Crystal & Symmetry & Case & Functional & Result \\
\hline
Fe$_6$PdNi$_5$ & Cmmm & (0 1 0) surface plane, 5.3 Å slab & HSE12s & calculated bandgap energy 0.0 eV \\
Ba$_2$SbTe$_5$ & I4mm & Sn$_{\mathrm{Sb}}$ defect, 1/4 substitution & vdW-DF2 & density of states N(E) averaged over approximately E$_F$ ± 0.4 eV 0.312 states/eV per atom \\
SrAgBiSe$_3$ & P2$_1$/m & (0 1 0) surface plane, 8.4 Å slab & rev-vdW-DF2 & ionisation energy 5.3 eV \\
K$_2$NaCuF$_6$ elpasolite & - & - & HLE17 & largest single-site spin moment (m$_{max}$) 0.995 μB \\
La$_4$RuAu & C2/c & (0 0 1) surface plane, 12.2 Å slab & r2SCAN & mean nearest-neighbor separation 2.790 Å; film thickness t from the outermost nuclear positions 12.05 Å; shortest nearest-neighbor distance 2.374 Å \\
Mg$_2$NiO$_3$ & P-3m1 & (11-20) surface plane, 8.9 Å slab & r2SCAN & magnetization M 0.3 μ_B/atom \\
Cs$_2$Cd$_2$SPo$_2$ & C2/m & - & PET-MAD-S 1.6 (machine-learned potential) & bulk modulus 17 GPa \\
FePt$_8$ & - & thin film exposing the (100) face, parent-cubic {110} orientation, thickness of about 8 Å, with replacement of the outermost platinum by copper & HSE06 & calculated bandgap energy 0.0 eV \\
potassium cyanamide & C2/m & (1 0 0) surface plane, 8.1 Å slab & HSE06 & calculated bandgap energy 2.7 eV \\
Sc$_3$Zr$_2$Co$_2$ & C2/m & (0 0 1) surface plane, 22.3 Å slab & r2SCAN & surface energy per unit area 1.5 J m-2 \\
Ru4AuAl5 & P4/mmm & (110) surface, 8.6 Å film & PBEsol & density of states N(E) averaged over approximately E$_F$ ± 0.2 eV 0.677 states/eV per atom \\
Ca3Zn2Ge4 & C2/m & - & PET-OMAD-S (machine-learned potential) & volume per atom 21 Å³ per atom \\